Task: estimate the r2SCAN+rVV10 result for the reaction Hhfac → C5HF6O2* + H* (by C-H scission; Hhfac = hexafluoroacetylacetone (enol)) on clean W(110) (surface cell area 1.13 nm²).
Answer: Bader partial charge on the reacting W atom in the transition-state structure 0.31 e, Bader partial charge on the reacting C atom in the transition-state structure -0.59 e and Bader partial charge on the reacting H atom in the transition-state structure -0.05 e